Computed values

With PBE0-D3(BJ)//ωB97X-D3(BJ), we obtain for the gas-phase dissociative electron attachment e⁻ + NCl3 → NCl2 + Cl⁻ (remark: not checked against measurements) a thermochemical threshold energy at 0 K of -2.16 eV.

Calculations on SiH2(NHtBu)2 adsorbed on hydroxylated bixbyite Y2O3(111), with 3.1 bridging OH per nm² (undissociated, 0.52 molecules/nm²) with r2SCAN+rVV10 yield a deformation energy of the surface of 0.61 eV, a deformation energy of the adsorbate of 1.98 eV, an interaction energy of the deformed adsorbate and surface of -4.73 eV and a nonlocal dispersion term of the adsorption energy of -0.74 eV.

Calculations on a MoSe2/WSe2/MoSe2 trilayer with AbA CaC AcA stacking (bottom to top) (stacking sequence read from the bottom up, capital letters denote anions, lattice-matched by strain) with HSE06 on r2SCAN+rVV10 geometries (remark: not checked against measurements) yield a share of the conduction band minimum on layer 2 from the bottom of 0.00 % and a share of the conduction band minimum on layer 3 from the bottom of 100 %.

Calculations on an isolated pair of neutral Ni atoms (lowest electronic state found, head-on collision, by centre-of-mass energy) with scalar-relativistic PBE0 (remark: not checked against measurements) yield a distance of closest approach (at 1000 eV) of 0.526 Å and a distance of closest approach (at 3000 eV) of 0.3768 Å.

With PBEsol on rescaled r2SCAN geometries (VASP), we obtain for interstitial He at the antiphase boundary on (110) in GaAs in F-43m (after sliding sideways from the ideal structure, charge 0, relative to its lowest site in the bulk) (remark: not checked against measurements) a site energy (1.0 Å from the fault's middle, beside 3 Ga and 1 As) of 0.006 eV and a site energy (3.0 Å from the fault's middle, beside 4 Ga) of -0.016 eV.

Calculations on the Ti-N pair (Ti on Ir's site and interstitial N) in Ir in Fm-3m (108-site supercell, 1.87 Å apart, sharing no host neighbours, N beside 3 Ir) with r2SCAN yield a change in the relaxation volume on pairing of -0.7 Å³, a largest displacement of a host atom of 0.24 Å, a Bader charge of Ti of 1.64 e, a shortest Ti-Ir distance of 2.59 Å, a displacement of Ti off the lattice site of 0.19 Å and a Bader charge of N of -0.98 e.

With r2SCAN on PBEsol geometries, we obtain for the Rh vacancy at the 1/2⟨110⟩ edge dislocation in rhodium metal in No. 225 (Burgers vector b = 1/2⟨110⟩, ξ = ⟨112⟩, glide on (111), linear defect density of 1 per 9.3 Å) (remark: this method missed its lab check in other metals) a binding energy to the dislocation (positive if they attract) of 0.76 eV.

Calculations on an N atom (bonded to 2 H and N; accepting an H bond from O) of intact adsorbed N2H4 on amorphous InGaZnO4 with 6.9 OH groups/nm² (surface coverage 0.86 nm⁻²) with HSE06 ΔSCF on r2SCAN+rVV10 geometries (remark: its lab check passed, but had no case like this; one small patch, and a learned potential made the glass; the surface is metastable, as it has a lower form) yield a core-level N 1s binding energy (from the vacuum level of the adsorbate-free surface, calibrated to one measured line) of 404.93 eV.

Calculations on the dissociation of RuOBr⁻ into RuO⁻ and Br in the gas phase with ωB97M-V//ωB97X-D3(BJ) (remark: not checked against measurements) yield a dissociation energy at 0 K of 4.31 eV.

Calculations on Hf-site Ta (Ta_Hf) in monoclinic hafnia in No. 14 (charge -1, spin 1, about C1 symmetry, nucleus: Hf with 7 O at 2.06 to 2.25 Å, 3.39 Å from the atom with the most spin) with DD-PBE0 on HSE06 geometries (remark: hardly checked against measurements for such a metal; the isotropic part lacks core polarization) yield an isotropic ¹⁷⁷Hf hyperfine coupling a of 6.70 MHz and an axial ¹⁷⁷Hf hyperfine coupling b (A∥ = a + 2b) of -0.18 MHz.

Calculations on O-deficient orthorhombic Pca2_1 ZrO2 with uncompensated vacancies on 4.69% of the O sites (mechanically free, Zr32O61 cell, monodomain, long axis as 1, polarization as 3, sign of P taken from the fluorite reference) with r2SCAN (remark: not checked against measurements) yield an elastic constant C44 of 85 GPa, an elastic constant C55 of 85 GPa and an elastic constant C66 of 122 GPa.

With harmonic transition-state theory on optB88-vdW//rev-vdW-DF2, we obtain for OC(O)CFO(ads) → CFC(O)O(ads) + O(ads) on the Cu(111) surface (remark: the same calculation in rev-vdW-DF2 missed its lab check on barriers) a log10 of the forward rate constant in s⁻¹ (200 °C) of -13.0, a log10 of the forward rate constant in s⁻¹ (300 °C) of -8.7, a log10 of the forward rate constant in s⁻¹ (400 °C) of -5.7 and a log10 of the backward rate constant in s⁻¹ (300 °C, per site at unit coverages) of 7.9.

With DD-PBE0 on HSE06 geometries, we obtain for a vacancy–Mg defect pair (V_Si–Mg_Si) in 4H-silicon carbide (4H polytype, charge +1, spin 3/2, on the quasi-cubic site of Si and the quasi-cubic site of Si, about C1 symmetry, nucleus: Mg with 4 C at 2.10 to 2.49 Å, part of the defect, 3.6 Å from the atom with the most spin) (remark: a state with opposed spins is lower; the ground state is unsure; the isotropic part lacks core polarization) an isotropic ²⁵Mg hyperfine coupling a of 2.88 MHz and an axial ²⁵Mg hyperfine coupling b (A∥ = a + 2b) of -0.97 MHz.

Calculations on an isolated pair of neutral Rb and Os atoms (lowest electronic state found, spin-unrestricted) with scalar-relativistic r2SCAN yield an expectation value of S² (2.4 Å apart) of 3.80 and an expectation value of S² (2.6 Å apart) of 3.80.

Calculations on a polar o-phase (Pca21) ZrO2 (001) film with 4 layers of metal ions and vacuum on both sides (c-axis polarization, 27 Å² cell, 2 H2O added to each surface, 1 H⁺ relocated from the positively poled to the negatively poled surface) with r2SCAN+rVV10 (remark: not checked against measurements) yield a surface stress along the cell's 5.06 Å edge (positive if tensile) of 0.12 N/m, a surface stress perpendicular to the cell's 5.06 Å edge (positive if tensile) of -1.13 N/m and a magnitude of the shear surface stress along the cell's 5.06 Å edge of 1.01 N/m.

With RPBE//rev-vdW-DF2, we obtain for the reaction Mo(N(CH3)2)2(NH2)* → Mo(N(CH3)2)2* + NH2* on Mo/N-terminated β-Mo2N(001) an activation barrier from the adsorbed reactant of 1.17 eV.

Calculations on an interstitial O2 molecule in 2:3:1 amorphous In-Ga-Zn oxide (ratio In:Ga:Zn) (relative to gas-phase O2 with the Fermi level at the bottom of the conduction band, in the configuration beside a void that for defect charge 0 is triplet O2, one oxygen atom bonded to indium at 2.56 Å and the other to no metal) with HISS (remark: a learned potential made the glass; not checked against measurements, and a related check on crystals missed; without dispersion; one site in one model) yield a formation energy (charge 0) of 1.19 eV, a formation energy (charge -1) of 0.19 eV and a formation energy (charge -2) of -0.89 eV.

With r2SCAN+rVV10//rev-vdW-DF2, we obtain for Ru(CO)2 on the (0001) surface of ruthenium (remark: the same calculation in rev-vdW-DF2 missed its lab check) a formation energy (against Ru(s), CH4(g), H2O(g) and H2(g)) of 3.03 eV.

Calculations on the gas-phase reaction Al(C2H5)2(CH3) → Al(C2H5)2 + CH3 with a collision-limit estimate on ωB97M-V//PBE0-D3(BJ) with Lindemann falloff (remark: not checked against measurements) yield a log10 of an upper bound on the rate constant in s⁻¹ (300 °C, in 100 Pa of N2) of -14.7.

With rev-vdW-DF2//r2SCAN+rVV10, we obtain for the reaction TiI4 → TiI3* + I* (opening one of the surface's Si-Si bonds) on H-passivated Si(100)-2×1 with each dimer atom bonded to one H (1.18 nm² supercell) (remark: not checked against measurements) a reaction energy (from the separated reactants to the adsorbed products) of 0.53 eV.

Calculations on Co_6 on clean β-Si3N4(0001) (lowest-lying isomer found, unreacted with the support) with HSE06+D3(BJ)//r2SCAN+rVV10 (remark: the same calculation in r2SCAN+rVV10 missed its lab check; the program warned about an electronic state; the surface is metastable, as it has a lower form) yield a binding energy per atom against isolated adatoms (positive if bound) of -0.18 eV, a binding energy per atom against free atoms (positive if bound) of 3.82 eV and an energy to split into adsorbed clusters of 4 and 2 atoms of -0.16 eV.

With r2SCAN ΔSCF on HSE06 geometries, we obtain for an O atom (bonded to 1 Zr at 2.08 Å and 2 Hf at 2.10 to 2.23 Å; 1.9 Å into the orthorhombic Hf0.5Zr0.5O2 from the interface) in a stack of orthorhombic Hf0.5Zr0.5O2(100) on amorphous SiO2 (remark: atoms' shifts narrowly missed their lab check; one small model of the interface; the alloy is an ordered stand-in) a core-level O 1s binding-energy shift (relative to the mean line inside the orthorhombic Hf0.5Zr0.5O2) of 0.05 eV.

With LDA, we obtain for GaN, layered hexagonal, buckling suppressed by constraint, Nd dopant on 33.3% of cation sites (fully relaxed, single Ga32Nd16N48 SQS) (remark: not checked against measurements) a lattice constant a of 3.548 Å and a lattice constant c of 5.005 Å.

With r2SCAN ΔSCF on r2SCAN+rVV10 geometries, we obtain for an Al atom (bonded to 3 O, and to O of the surface) of intact adsorbed Al(OiPr)3 on α-cristobalite SiO2(101) with 4.9 single silanols per nm² (coverage 0.61 per nm²) (remark: its lab check passed, but had no case like this; its calibration, in a metal, may not carry over) a core-level Al 2p3/2 binding energy (from the vacuum level of the adsorbate-free surface, calibrated to one measured line) of 79.48 eV.